CrAu$_{6}$In (P4/mmm), alternating spin-up and spin-down (110) planes | DFT (r2SCAN) | crystallographic density D$_{x}$ 15.71 g cm⁻³ | average nearest-neighbor distance 2.899 Å
FeCo$_{6}$Sb (P4/mmm) | DFT-PBEsol | crystallographic density D$_{x}$ 9.645 g cm⁻³ | average nearest-neighbor distance 2.457 Å | length of lattice vector a 3.603 Å | c 7.044 Å | average Co-site bond length (12 nearest neighbors) 2.530 Å
A15 Ti3Ir (Pm-3n), +1% uniaxial strain along [001] | DFT (r2SCAN) | crystallographic density D$_{x}$ 8.938 g cm⁻³ | average nearest-neighbor distance 2.567 Å | shortest bond length from Ti to its first coordination sphere 2.483 Å | longest center-to-vertex distance in the Ti coordination polyhedron 3.076 Å | average strain perpendicular to the loading direction -0.463 %
Rh$_{2}$MnSe$_{6}$ (C2/m) | DFT-PBEsol | crystallographic density D$_{x}$ 7.403 g cm⁻³ | average nearest-neighbor distance 2.421 Å | length of lattice vector a 18.37 Å | b-axis length 3.637 Å | c 4.934 Å | conventional-cell β 90.54 deg
CaGeTe$_{2}$O$_{8}$ (R$\bar{3}$m) | DFT (r2SCAN) | crystallographic density D$_{x}$ 4.858 g cm⁻³ | average nearest-neighbor distance 1.903 Å | length of lattice vector a 5.873 Å | c 17.02 Å | average Te-site bond length (4 nearest neighbors) 1.898 Å
ScCu$_{7}$O$_{12}$ (Im$\bar{3}$), +3% (110) biaxial strain | DFT (r2SCAN) | crystallographic density D$_{x}$ 5.911 g cm⁻³ | average nearest-neighbor distance 1.913 Å | shortest bond length from O to its first coordination sphere 1.838 Å | longest center-to-vertex distance in the O coordination polyhedron 1.993 Å | (110) out-of-plane strain -2.854 %
MgCd$_{2}$S$_{2}$Se (I4mm) | DFT (r2SCAN) | crystallographic density D$_{x}$ 5.289 g cm⁻³ | average nearest-neighbor distance 2.657 Å | length of lattice vector a 3.873 Å | c 16.41 Å | average Cd-site bond length (6 nearest neighbors) 2.748 Å
dinickel germanide (P6$_{3}$/mmc) | DFT (r2SCAN) | crystallographic density D$_{x}$ 9.134 g cm⁻³ | average nearest-neighbor distance 2.371 Å | length of lattice vector a 3.980 Å | c 5.035 Å | d$_{avg}$ (Ni site to first-shell neighbours) 2.565 Å [measured: a = 3.95, c = 5.04 Å (NiAs type)]
ZnLuAlSe4 (I-4), at 4 GPa | DFT-PBEsol | crystallographic density D$_{x}$ 6.471 g cm⁻³ | average nearest-neighbor distance 2.442 Å | shortest bond length from Se to its first coordination sphere 2.382 Å | longest center-to-vertex distance in the Se coordination polyhedron 2.806 Å | relative volume variation -18.98 %
Ge$_{3}$Sn$_{4}$C$_{3}$ (R3m) | DFT (r2SCAN) | crystallographic density D$_{x}$ 6.283 g cm⁻³ | average nearest-neighbor distance 2.203 Å | length of lattice vector a 3.324 Å | c 60.38 Å | d$_{avg}$ (Sn site to first-shell neighbours) 2.740 Å
PbCd$_{4}$Se$_{5}$ (R3m) | DFT (r2SCAN) | crystallographic density D$_{x}$ 5.673 g cm⁻³ | average nearest-neighbor distance 2.684 Å | length of lattice vector a 4.363 Å | c 56.03 Å | d$_{avg}$ (Se site to first-shell neighbours) 2.701 Å
SnSi$_{3}$S$_{8}$ (C2) | hybrid DFT (HSE06) | crystallographic density D$_{x}$ 2.619 g cm⁻³ | average nearest-neighbor distance 2.152 Å | length of lattice vector a 8.077 Å | b-axis length 8.884 Å | c 8.120 Å | conventional-cell β 90.10 deg
TiVSTe$_{3}$ (P3m1) | rVV10 | crystallographic density D$_{x}$ 5.616 g cm⁻³ | average nearest-neighbor distance 2.655 Å | length of lattice vector a 3.670 Å | c 13.02 Å | average V-site bond length (3 nearest neighbors) 2.388 Å
Ti5Ni6Al (Immm) | DFT (r2SCAN) | crystallographic density D$_{x}$ 6.539 g cm⁻³ | average nearest-neighbor distance 2.489 Å | length of lattice vector a 4.155 Å | b-axis length 5.792 Å | c 13.05 Å | d$_{avg}$ (Ni site to first-shell neighbours) 2.726 Å
Fe$_{2}$Co$_{3}$In (C2/m) | DFT-PBEsol | crystallographic density D$_{x}$ 9.146 g cm⁻³ | average nearest-neighbor distance 2.423 Å | length of lattice vector a 8.459 Å | b-axis length 3.861 Å | c 5.062 Å | conventional-cell β 117.7 deg
Pd$_{3}$In (Pm$\bar{3}$m), +2.4% (110) biaxial strain | DFT (r2SCAN) | crystallographic density D$_{x}$ 10.94 g cm⁻³ | average nearest-neighbor distance 2.769 Å | shortest bond length from Pd to its first coordination sphere 2.769 Å | longest center-to-vertex distance in the Pd coordination polyhedron 2.900 Å | (110) out-of-plane strain -2.240 %
Co$_{2}$AgSi$_{4}$ (R$\bar{3}$m) | DFT (r2SCAN) | crystallographic density D$_{x}$ 5.679 g cm⁻³ | average nearest-neighbor distance 2.317 Å | length of lattice vector a 3.710 Å | c 24.87 Å | d$_{avg}$ (Si site to first-shell neighbours) 2.533 Å
CaHgGe (P6$_{3}$/mmc) | DFT (r2SCAN) | crystallographic density D$_{x}$ 7.100 g cm⁻³ | average nearest-neighbor distance 2.854 Å | length of lattice vector a 4.531 Å | c 8.243 Å | average Hg-site bond length (3 nearest neighbors) 2.616 Å
Fe4Co3Ni (I4/mmm) | DFT-PBEsol | crystallographic density D$_{x}$ 8.684 g cm⁻³ | average nearest-neighbor distance 2.417 Å | length of lattice vector a 3.968 Å | c 11.15 Å | average Co-site bond length (12 nearest neighbors) 2.547 Å
3R-tungsten(IV) sulfide | r2SCAN+rVV10 | crystallographic density D$_{x}$ 7.569 g cm⁻³ | average nearest-neighbor distance 2.409 Å | length of lattice vector a 3.175 Å | c 18.69 Å | minimum distance from W to any other atom 2.408 Å [measured: density = 7.73 g/cm³ (3R), a = 3.162, c = 18.35 Å (3R)]
Fe$_{3}$Al$_{2}$Sn (P$\bar{3}$m1) | DFT-PBEsol | crystallographic density D$_{x}$ 7.520 g cm⁻³ | average nearest-neighbor distance 2.471 Å | length of lattice vector a 4.129 Å | c 5.087 Å | average Sn-site bond length (8 nearest neighbors) 2.541 Å
AgO2F (C2221) | r2SCAN+D3(BJ) | crystallographic density D$_{x}$ 5.215 g cm⁻³ | average nearest-neighbor distance 1.690 Å | length of lattice vector a 6.097 Å | b-axis length 6.774 Å | c 4.899 Å
Mn$_{3}$Hg$_{3}$S$_{4}$Te$_{2}$ (P3m1) | DFT (r2SCAN) | crystallographic density D$_{x}$ 5.902 g cm⁻³ | average nearest-neighbor distance 2.559 Å | length of lattice vector a 4.251 Å | c 20.67 Å | average Mn-site bond length (4 nearest neighbors) 2.548 Å
Pt$_{3}$AuCd$_{4}$ (P4/mmm) | DFT (r2SCAN) (remark: doubtful) | crystallographic density D$_{x}$ 14.56 g cm⁻³ | c 15.64 Å
Ca$_{3}$In$_{2}$As$_{4}$ (C2/m) | DFT (r2SCAN) | crystallographic density D$_{x}$ 4.680 g cm⁻³ | average nearest-neighbor distance 2.771 Å | length of lattice vector a 15.88 Å | b-axis length 4.169 Å | c 7.286 Å | conventional-cell β 107.2 deg [measured: Ca3In2As4 (orthorhombic): density = 4.69 g/cm³ (calculated from X-ray cell)]
PdS$_{5}$ (C2/m) | DFT-PBEsol | crystallographic density D$_{x}$ 3.884 g cm⁻³ | average nearest-neighbor distance 2.177 Å | length of lattice vector a 7.677 Å | b-axis length 3.408 Å | c 8.760 Å | conventional-cell β 95.64 deg
Ti$_{2}$VAu (Ama2) | DFT (r2SCAN) | crystallographic density D$_{x}$ 9.144 g cm⁻³ | average nearest-neighbor distance 2.562 Å | length of lattice vector a 5.008 Å | b-axis length 7.074 Å | c 7.046 Å | minimum distance from Au to any other atom 2.771 Å
CsTlCu$_{2}$F$_{4}$ (I222) | DFT (r2SCAN) | crystallographic density D$_{x}$ 5.638 g cm⁻³ | average nearest-neighbor distance 2.083 Å | length of lattice vector a 6.237 Å | b-axis length 6.761 Å | c 7.549 Å | d$_{avg}$ (F site to first-shell neighbours) 1.824 Å
Ru$_{3}$Ni (P4/mmm) | DFT-PBEsol | crystallographic density D$_{x}$ 11.84 g cm⁻³ | average nearest-neighbor distance 2.587 Å | length of lattice vector a 2.632 Å | c 7.325 Å | d$_{avg}$ (Ru site to first-shell neighbours) 2.736 Å
NiSbSe$_{4}$ (C2/m) | rVV10 | crystallographic density D$_{x}$ 5.893 g cm⁻³ | average nearest-neighbor distance 2.534 Å | length of lattice vector a 11.34 Å | b-axis length 3.795 Å | c 6.585 Å | conventional-cell β 99.13 deg
Mo4Ni (Fmmm) | DFT (r2SCAN) | crystallographic density D$_{x}$ 10.01 g cm⁻³ | average nearest-neighbor distance 2.590 Å | length of lattice vector a 3.203 Å | b-axis length 4.291 Å | c 21.36 Å | d$_{avg}$ (Mo site to first-shell neighbours) 2.822 Å
LaPt$_{2}$Ga$_{2}$ (P4/nmm) | DFT (r2SCAN) | crystallographic density D$_{x}$ 11.37 g cm⁻³ | average nearest-neighbor distance 2.677 Å | length of lattice vector a 4.358 Å | c 10.28 Å | d$_{avg}$ (Ga site to first-shell neighbours) 2.544 Å